| compound | system | theory | remark | result |
|---|---|---|---|---|
| freestanding Hf0.5Zr0.5O2 membrane with (101) faces and 6 cation layers, derived from the tetragonal P42/nmc polymorph | indices based on a 3.6 × 3.6 × 5.2 Å unit cell, layered Hf/Zr ordering, 2 adsorbed H2O per face, 45 Å² surface cell | one-shot HSE06 on r²SCAN+rVV10 orbitals and geometries | not checked against measurements; sensitive to the arrangement of H; the k-mesh can miss a band edge | ionisation energy (face with the higher vacuum level) 7.86 eV; ionisation energy (face with the lower vacuum level) 7.70 eV; electron affinity (face with the higher vacuum level) 1.72 eV; electron affinity (face with the lower vacuum level) 1.56 eV; theoretical band gap (counting any surface states) 6.14 eV |
| freestanding HfO2 membrane with (110) faces and 6 cation layers, derived from the tetragonal P42/nmc polymorph | 3.6 × 3.6 × 5.2 Å cell setting, 1×2 lateral supercell, adsorbate-free, no symmetry breaking allowed | one-shot HSE06 on r²SCAN+rVV10 orbitals and geometries | this method missed its lab check; keeps its phase only while its symmetry is held; the k-mesh can miss a band edge | ionisation energy (from the bulk band edge, mean of both faces) 9.29 eV |
| free-standing ZrO2 slab (parent phase: polar orthorhombic Pca21, orientation: (101), cation layers: 8) | polar axis: c, adsorbed H2O: 1 per face, cell area: 37 Å² | r²SCAN+rVV10 | the same calculation in HSE06 missed its lab check; it may have no barrier to the lower form; sensitive to the arrangement of H; only metastable; the k-mesh can miss a band edge | ionisation energy (from the bulk band edge, polarization's positive face) 6.07 eV; ionisation energy (from the bulk band edge, polarization's negative face) 8.09 eV |
| free-standing β-Ga2O3 (-201) slab (C2/m phase) with 6 cation layers | 2×1 slab supercell, top and bottom each binding 4 H2O per 45 Å² cell, (hkl) in the 12.2 × 3.0 × 5.8 Å setting | r²SCAN+rVV10 | not checked against measurements; some molecules are loosely bound and turn easily; sensitive to the arrangement of H; the k-mesh can miss a band edge | ionisation energy (mean of both faces) 7.13 eV; electron affinity (mean of both faces) 3.81 eV; theoretical band gap (counting any surface states) 3.32 eV |
| a free-standing (0001) film of 3 cation layers cut from wurtzite (P63mc) AlN | 2×2 cell, with 3 × (F⁻ added on the positive face and H⁺ added on the negative face) per 33 Å² cell | HSE06 on r²SCAN+rVV10 geometries | not checked against measurements; sensitive to the arrangement of H; the k-mesh can miss a band edge | ionisation energy (polarization's positive face) 9.62 eV; ionisation energy (polarization's negative face) 4.81 eV; electron affinity (polarization's positive face) 5.61 eV; electron affinity (polarization's negative face) 0.80 eV; theoretical band gap (counting any surface states) 4.01 eV |
| freestanding corundum-type Al2O3 (α phase, R-3c) nanosheet with (0001) faces and a thickness of 8 cation layers | Miller indices referred to a 4.8 × 4.8 × 13.0 Å cell, NH substituted for O, 1 per 20 Å² surface cell on each side | one-shot HSE06 on r²SCAN+rVV10 orbitals and geometries | this method missed its lab check; sensitive to the arrangement of H; the k-mesh can miss a band edge | ionisation energy (from the bulk band edge, mean of both faces) 7.17 eV |
| a free-standing (110) film of 6 cation layers cut from rutile (P42/mnm) TiO2 | bare | one-shot HSE06 on r²SCAN+rVV10 orbitals and geometries | this method missed its lab check; the k-mesh can miss a band edge | ionisation energy (from the bulk band edge, mean of both faces) 8.15 eV |
| free-standing SnO2(110) thin film (rutile, P42/mnm, 3 cation layers) | uncovered surfaces | one-shot HSE06 on r²SCAN+rVV10 orbitals and geometries | this method missed its lab check; the k-mesh can miss a band edge | ionisation energy (from the bulk band edge, mean of both faces) 9.06 eV |